Computed values

According to PBE force theorem, Fe1 Mn3 Sb4 in Cmce, #64 (transition: Curie) has a force-theorem Weiss temperature of 526 K and a width of the magnon spectrum from force-theorem calculations of 203 meV.